DFT results

Crystal	Space group	System	Method	Remark	Result
HfZrTi2Pd4Cu4In4	I-42m	-	r²SCAN	-	DOS near EF (about ±0.4 eV) 0.440 states/eV per atom
tetragonal FePt₃Ni₁₂	P4/mmm, #123	at a pressure of 4 GPa	r²SCAN	-	DOS near EF (about ±0.4 eV) 1.009 states/eV per atom; spin polarisation near the Fermi level -67.98 %; largest single-site spin moment (m_max) 3.117 μB
rhombohedral Mn₇S₂Te₅	R3m, #160	lattice fixed to that of Zn₇S₂Te₅	r²SCAN	-	DOS near EF (about ±0.4 eV) 0.278 states/eV per atom; spin polarisation near the Fermi level -57.47 %; largest single-site spin moment (m_max) 4.462 μB
hexagonal NbCo₂	P6₃/mmc, #194	under biaxial strain of -4.5% in the (101̄0) plane	PBEsol	-	DOS near EF (about ±0.4 eV) 1.359 states/eV per atom; spin polarisation near the Fermi level -8.02 %; largest single-site spin moment (m_max) 0.748 μB; total energy per atom referenced to zero strain 80.40 meV atom⁻¹; mean in-plane stress σ∥ (positive = tensile) -24.76 GPa
TaW3S8	P-6m2	on the lattice of TaW3Se8	HSE06	doubtful	DOS near EF (about ±0.4 eV) 0.154 states/eV per atom
hexagonal Ta₃ReS₈	P6̄m2, #187	under biaxial strain of +3% in the (0001) plane	LDA	-	DOS near EF (about ±0.4 eV) 0.622 states/eV per atom
HfTi2PdNi3P4	Pm	at 2 GPa	PBEsol	-	DOS near EF (about ±0.4 eV) 0.373 states/eV per atom
Mo3Pt12Al	P4/mmm	-	HSE06	-	DOS near EF (about ±0.4 eV) 0.481 states/eV per atom; spin polarisation near the Fermi level 54.78 %; largest single-site spin moment (m_max) 1.913 μB
tetragonal Au₁₂In₃Sn	P4/mmm, #123	-	r²SCAN	-	DOS near EF (about ±0.4 eV) 0.320 states/eV per atom
hexagonal LuCo₃CuC	P6/mmm, #191	under uniaxial strain of +1.6% in the [0001] direction	r²SCAN	-	DOS near EF (about ±0.4 eV) 0.867 states/eV per atom; total energy per atom referenced to zero strain 2.782 meV atom⁻¹; applied uniaxial stress (σ > 0 for tension) 4.883 GPa
tetragonal HfZrTi₂As₂	I4mm, #107	-	AM05	-	DOS near EF (about ±0.4 eV) 0.591 states/eV per atom
monoclinic Fe₂Pd₈Pt	C2/m, #12	-	r²SCAN	-	DOS near EF (about ±0.4 eV) 0.762 states/eV per atom; spin polarisation near the Fermi level -37.48 %; largest single-site spin moment (m_max) 3.486 μB
tetragonal Zr₈Ru₃Pd	P4/mmm, #123	lattice fixed to that of Ti₈Ru₃Pd	r²SCAN	-	DOS near EF (about ±0.4 eV) 0.610 states/eV per atom; Voigt–Reuss–Hill shear modulus 105.2 GPa; polycrystalline Young's modulus (Hill) 283.0 GPa; second-order elastic constant C11 479.1 GPa; second-order elastic constant C12 234.5 GPa; second-order elastic constant C13 242.7 GPa
tetragonal PbCoS₂	P4/nmm, #129	ferromagnetic (100) planes stacked antiferromagnetically	r²SCAN	-	DOS near EF (about ±0.4 eV) 0.430 states/eV per atom
orthorhombic Ca₂Y₄Au₄ZnAgIn₆	Imm2, #44	-	HSE06	-	DOS near EF (about ±0.4 eV) 0.287 states/eV per atom
orthorhombic NiAg₈In₅	Amm2, #38	under biaxial strain of -1% in the (001) plane	r²SCAN	-	DOS near EF (about ±0.4 eV) 0.320 states/eV per atom; total energy per atom referenced to zero strain 1.592 meV atom⁻¹; mean in-plane stress σ∥ (positive = tensile) -1.404 GPa